First-principles data

| Formula | Symmetry | Functional | Energy relative to the composition-weighted average of CdZn2STe2 and CdZn2SSe2 in their C222 forms [meV/atom] |
|---|---|---|---|
| orthorhombic CdZn2STeSe | I212121, No. 24 | DFT-PBEsol | 8.935 |